DFT results

| crystal | case | functional | remark | thermodynamic charge-state transition energy (0/-1) from the valence band top of Si0.75Ge0.25 [eV] | thermodynamic charge-state transition energy (-1/-2) from the valence band top of Si0.75Ge0.25 [eV] |
|---|---|---|---|---|---|
| Au on Si's site with added H near the interface of SiO2 on Si0.75Ge0.25(001) strained to Si | Si0.75Ge0.25 side of interface 1, d = 3.6 Å | HISS | one site in one model; not checked against measurements | 0.48 | 1.08 |
| Si vacancy near the pseudomorphic Si0.75Ge0.25/Si(001) interface | Si0.75Ge0.25 side of interface 1, d = 3.4 Å | hybrid DFT (HSE06) | one site in one model; a metastable level; a nearby site is lower; a lower state of another sort isn't counted; this method missed its lab check | 0.62 | 0.16 |
| substitutional Pt on the Si site near the interface in the HfO2/SiO2/Si0.75Ge0.25(001) stack, Si0.75Ge0.25 strained to Si | 3.1 Å deep in Si0.75Ge0.25, from interface 1 at its top (001) face bordering SiO2 | TASK | one site in one model | 0.51 | 0.82 |